Calculated properties

Crystal; Symmetry; Case; Theory; Remark; Result
MgO; Fm-3m; Al on Mg's site next to Ti on Mg's site, charge +1, spin 1, about C2v symmetry, nucleus: O with 5 Mg at 2.08 to 2.12 Å and 1 Ti at 2.14 Å, 2.14 Å from the atom with the most spin, mean of 2 alike; HSE; -; "isotropic ¹⁷O hyperfine coupling a 0.12 MHz; axial ¹⁷O hyperfine coupling b (A∥ = a + 2b) -1.83 MHz; net spin on the atom (in its Voronoi cell) 0.034 electrons; net p spin on the atom (in its PAW sphere) 0.006 electrons"
HfZrO4; Pc; Ta on Hf's site, polar orthorhombic phase, Hf and Zr in alternate (001) planes, charge -2, spin 1/2, about C1 symmetry, nucleus: Hf with 7 O at 2.06 to 2.44 Å, 3.13 Å from the atom with the most spin; PBEsol on HSE06 geometries; "hardly checked against measurements for such a metal; this charge is never the stable one; the isotropic part lacks core polarization"; "isotropic ¹⁷⁷Hf hyperfine coupling a 28.8 MHz; axial ¹⁷⁷Hf hyperfine coupling b (A∥ = a + 2b) 4.24 MHz"
bare α-Al2O3(1-102); -; Cl atom (bonded to Si, and to Al of the surface) of intact adsorbed SiMe3Cl, coverage 0.82 per nm²; r2SCAN+rVV10; at best metastable, as a reacted form is lower; "bond length Cl-Si 2.14 Å; bond length Cl-Al (to the surface) 2.49 Å; height above the adsorbate-free surface's top heavy atom 2.0 Å"
the reaction CH3CH2CH2CH2* → CH3CH2CH2CH* + H* on Rh(100); -; -; RPBE//rev-vdW-DF2; not checked against measurements; reaction energy (each species adsorbed separately) -0.19 eV
NH2/H-terminated AlN(10-10) (one NH2 per surface Al, one H per surface N); -; "etch step *Al + *NH2 + HCl(g) → *Al-Cl + NH3(g) (HCl turning NH2 into NH3; once the site has reacted with 1 HCl), 0.93 nm² cell"; HSE06-D3(BJ)//r2SCAN+rVV10; not checked against measurements; adsorption energy before reaction (negative if bound) -0.35 eV
cubic RuAl; Pm-3m; Nb randomly substituted for Al, 11.8 per 100 lattice sites, or 24% of the Al sites; LDA on PBEsol geometries; -; density of states at the Fermi level 0.56 states/(eV atom)
Al(CH3)3 adsorbed on Al/Ni-terminated NiAl(110) precovered with 2.4 dmap per nm²; -; 1.64 nm² cell, dmap: 1-dimethylamino-2-propoxide; optB88-vdW//rev-vdW-DF2; "the same calculation in rev-vdW-DF2 missed its lab check on clean surfaces; the layer has a lower arrangement that the search missed"; adsorption energy (negative if bound) -0.55 eV
Al(CH3)2Cl* → Al(CH3)2* + Cl* on Al/Rh-terminated RhAl(110) with 3.0 preadsorbed PF3 per nm²; -; 1.01 nm² cell; rev-vdW-DF2; the saddle has no imaginary mode on a rigid slab; "Al-Cl distance in the transition state (breaking bond) 3.34 Å; net Bader charge on the adsorbate in the transition state -0.07 e; zero-point correction to the forward barrier -0.03 eV"
NH2NH adsorbed on Mo(321) already carrying 10.8 F adatoms per square nanometre; -; 1.11 nm² cell; rev-vdW-DF2; -; "net Bader charge on the adsorbate -0.29 e; work function change on adsorption -0.38 eV; highest harmonic wavenumber of the adsorbate 3378 cm-1"
B2H6 adsorbed on the clean Al(111) surface; -; coverage 0.91 per nm², intact; r2SCAN+rVV10; some Bader basins are ill defined; net Bader charge on the adsorbate -0.06 e
amorphous In-Zn-O with In:Zn = 1:2; -; "Zn atom (bonded to 4 O; 3.22 Å from the defect) (the lower in coupling of 2 such) at an O vacancy (charge 0; the missing O was bonded to 2 In and 2 Zn; nearest metals In at 1.7 Å, Zn at 2.1 Å, Zn at 2.4 Å, In at 2.6 Å and Zn at 3.2 Å)"; LAK on r2SCAN geometries; "such values missed their lab check; a learned potential made the glass; it may ionize in a larger cell; the sign means little, as η is near 1"; quadrupole coupling C_Q of ⁶⁷Zn -19.1 MHz
amorphous Cu50Zr50 with one added Mg atom; -; relaxed from the largest voids, mean over sites; RPBE on r2SCAN geometries; "not checked against measurements; a learned potential made the glass"; "solution energy (against bulk Mg) 0.76 eV; solution energy at the easiest hop's saddle (against bulk Mg) 1.40 eV"
cubic BN; F-43m; interstitial silver atom (Ag_{i}), in the lowest form on its migration path; r²SCAN; not checked against measurements; "lowest principal value of the elastic dipole (positive if it expands the crystal) (charge +1, Fermi level at the valence band top) 45.3 eV; middle principal value of the elastic dipole (positive if it expands the crystal) (charge +1, Fermi level at the valence band top) 59.4 eV; highest principal value of the elastic dipole (positive if it expands the crystal) (charge +1, Fermi level at the valence band top) 59.4 eV"
am-InGaZnO4 with a surface OH concentration of 6.9 per nm²; -; "O atom (in a molecule with no bond to the surface; bonded to C; one of 2 alike) of intact adsorbed CoCp(CO)2, coverage 0.86 per nm²"; r2SCAN ΔSCF on r2SCAN+rVV10 geometries; "not checked against measurements; one small patch, and a learned potential made the glass; the surface is metastable, as it has a lower form"; "core-level O 1s binding-energy shift (relative to O bonded to C in gaseous CoCp(CO)2) -0.38 eV; initial-state part of the O 1s shift (relative to O bonded to C in gaseous CoCp(CO)2) 0.61 eV; final-state (screening) part of the O 1s shift (relative to O bonded to C in gaseous CoCp(CO)2) -0.99 eV"
ZrO2(-111) (monoclinic, hydroxylated, bridging OH at 4.5 nm⁻²); -; "C atom (bonded to 3 H and N; C-N 1.47 Å; one of 3 alike) of intact adsorbed Zr(NEtMe)4, coverage 0.75 per nm²"; PBEsol ΔSCF on r2SCAN+rVV10 geometries; "its lab check passed, but had no case like this; a bond of the surface opens"; core-level C 1s binding energy (from the vacuum level of the adsorbate-free surface, calibrated to one measured line) 289.61 eV
beta-Ga2O3; C2/m; Se on O's site, on the O site with 4 Ga neighbours at a mean 2.01 Å, net spin 0 μB at charge +4 and 1 μB at charge +3, in a metastable form at charge +3; HISS; "it has rearranged away from the named sites; one charge is never the lowest (negative U); an unsure charge correction; such values missed their lab check"; vertical photoionization energy (electron release from charge +3) 4.69 eV
α-cristobalite SiO2(101) with 4.9 single silanols per nm²; -; band of the torsion of OH bonded to Si (one mode per cell) at the reacting site before the step Hf-O-H* + GaMe3 → Hf-O-GaMe2* + CH4 (earlier: HfCl4 binds at O-H and loses Cl as HCl, then H2O replaces the grafted group's Cl with OH, releasing HCl (three times)), 1.6 nm² cell; GGA-PBEsol; such values missed their lab check in r2SCAN+rVV10; harmonic wavenumber 870 cm-1
dangling bond on Si back-bonded to one Ge, one O and one Si near the interface between SiO2 and Si0.5Ge0.5(001) strained to the Si lattice; -; 0.7 Å into the Si0.5Ge0.5 from interface 2, total charge 0, reaction: Si-H + H2O → Si-OH + H2; HISS + transition-state theory with a kT/h prefactor; "one path at one site in one model; the bonds that change differ from those named; an end point may not be fully relaxed; not checked against measurements"; "log10 of the zero-point-corrected forward rate per second (at 125 °C) -7.5; log10 of the zero-point-corrected forward rate per second (at 400 °C) 1.1; log10 of the zero-point-corrected reverse rate per second (at 125 °C) -7.6; log10 of the zero-point-corrected reverse rate per second (at 400 °C) 1.0"
hydroxyl-covered wurtzite-type ZnO(0001) bearing 5.6 bridge-bonded OH groups per square nanometer; -; "surface O atom (bonded to 2 H and Zn; donating an H bond to Cl, donating 2 H bonds to O; 0.6 Å above the adsorbate-free surface's top heavy atom) beside reacted Cl2 (split into Cl (on Zn) and Cl (on O and Zn)), coverage 0.92 per nm²"; r2SCAN on r2SCAN+rVV10 geometries; "the slab has an unscreened polarization field; other products may be lower"; "Bader charge of O (ground state) -1.34 e; Bader charge of O (with the core hole, counting its charge) -0.85 e"
fluorinated monoclinic HfO2(-111), with 18.3 F per nm²; -; S atom (bonded to H and C, and to Hf of the surface) of intact adsorbed BuSH, coverage 0.76 per nm²; r2SCAN ΔSCF on r2SCAN+rVV10 geometries; "its lab check passed, but had no case like this; the surface is metastable, as it has a lower form; a bond of the surface opens"; core-level S 2p3/2 binding energy (from the vacuum level of the adsorbate-free surface, calibrated to one measured line) 169.72 eV
amorphous In-Ga-Zn oxide (In:Ga:Zn = 2:1:1); -; mean spectrum of 8 random O atoms, defect-free, quenched sample 8, 1 eV broadening, energy scale calibrated to ZnO's measured peak; LAK with a full core hole on r2SCAN geometries; "not checked against measurements; a learned potential made the glass"; peak cross-section of the O K-edge absorption (the only peak) 1.03 Mb
single Ir adatom on the Hf(0001) surface; -; -; GGA-PBEsol; -; "distance to the nearest Hf atom (at the easiest hop's saddle) 2.48 Å; height above the clean surface's outermost atom (at the easiest hop's saddle) 1.76 Å; magnitude of its Hirshfeld spin moment (at the easiest hop's saddle) 0.00 μB"
β-Si3N4(0001) surface with 6.0 OH and 6.0 NH groups per nm²; -; "C atom (in C11H24N3Zr; bonded to H, 2 C and Zr; one of 5 alike) of reacted ZrCp(NMe2)3 (turned into C11H24N3Zr (with H from the slab, on O)), coverage 0.67 per nm²"; PBEsol ΔSCF on r2SCAN+rVV10 geometries; "not checked against measurements; the surface is metastable, as it has a lower form; other products may be lower"; core-level C 1s binding-energy shift (relative to C bonded to H, 2 C and Zr in gaseous ZrCp(NMe2)3) -0.05 eV
cassiterite (SnO2); -; tin-site vacancy (V_{Sn}), net spin 0 μB at charge 0 and 1 μB at charge -1, in a metastable form at charge 0; r²SCAN; "the same atoms are lower as another defect; this method missed its lab check"; "transition level above valence band (0/-1) 0.50 eV; transition level below conduction band (0/-1) 1.27 eV"
4H-SiC; -; pair made of an interstitial fluorine atom and a vanadium-for-silicon substitution, 4H polytype, charge -1, spin 1/2, on the hexagonal site of Si, about Cs symmetry, nucleus: V with 1 F at 1.89 Å and 4 C at 1.99 to 2.03 Å, part of the defect and with the most spin; r2SCAN on HSE06 geometries; -; net spin on the atom (in its Voronoi cell) 0.986 electrons
Al(CH3)3(ads) on (Al,Sc)-terminated Al3Sc(111) with N(CH3)2(ads) already present at 4.3 nm⁻²; -; 1.16 nm² cell; RPBE//rev-vdW-DF2; "the same calculation in rev-vdW-DF2 missed its lab check on clean surfaces; the surface itself rearranges; it binds differently on the clean surface"; change in adsorption energy from the clean surface (positive if weaker) 0.64 eV
amorphous In-Zn-O with In:Zn = 5:1; -; O atom (bonded to 4 In at 2.12 to 2.26 Å), defect-free, quenched sample 4; r²SCAN; "such values missed their lab check; a learned potential made the glass"; "quadrupole coupling C_Q of ¹⁷O 2.10 MHz; field-gradient asymmetry η 0.68"
H/Si(110) at a coverage of one H on every top-layer Si atom; -; etch step (*Si)(*SiH)2SiH + H2O(g) + H2O(g) → (*SiH)2SiH(OH) + *SiH + H2O(g) (H2O breaking the Si-Si back bond, with a second H2O as the proton's relay), 1.25 nm² cell; RPBE//r2SCAN+rVV10; "r2SCAN+rVV10 missed its lab check on barriers; a higher saddle may lie on the way; a lower path may exist; the saddle covers only a later part of the step"; "activation barrier (from the adsorbed state) 2.10 eV; transition-state energy (relative to the separated reactants) 2.03 eV"
the reaction HCOOH* → HCO* + OH* on Ru(10-15) precovered with 1.8 (EtCp) per nm²; -; 1.69 nm² cell; harmonic transition-state theory on RPBE//rev-vdW-DF2; any barrier to entering the layer is left out; log10 of the reaction probability per collision from the gas (300 °C, if the layer doesn't block it) -5.7
V_O near the m-HfO2(001)/a-SiO2 interface; -; 0.8 Å into the monoclinic HfO2 from interface 2, total charge 0, reaction: among the atoms of the O vacancy + H2, a step that forms Hf-H; HISS; "one path at one site in one model; a more direct path may be much lower; a doubtful saddle; no saddle lies above both ends; not checked against measurements"; energy of the transition state relative to the neutral site alone and H2 in the gas -0.50 eV
a shorted capacitor of tetragonal (P4mm) PbZr0.5Ti0.5O3 (001) between Cr(001) electrodes; -; 16 cation planes thick, ending in (Zr,Ti)O2 below and PbO above, ordered alloy, bcc Cr strained to fit the film, abrupt single-domain model, polarized away from the top interface; HSE06 band edges on the r2SCAN+rVV10 line-up; "this method missed its lab check; sensitive to spin; carriers spilled into the film in r2SCAN+rVV10, so barriers and fields reflect a pinned band edge, not the interface; electrons in the film probably pin an interface's barrier"; "electron barrier (interface that the polarization points away from) 0.42 eV; electron barrier (interface that the polarization points toward) 0.20 eV; hole barrier (interface that the polarization points away from) 3.11 eV; hole barrier (interface that the polarization points toward) 3.33 eV"
orthorhombic MoN; Pnma; Cl bound to the Mo vacancy, Cl next to 5 Mo and 6 N, host N displaced off the lattice sites; r²SCAN; -; "vibrational energy ħω of Cl in the fixed host (lowest of three modes) 27 meV; vibrational energy ħω of Cl in the fixed host (middle of three modes) 46 meV; vibrational energy ħω of Cl in the fixed host (highest of three modes) 51 meV"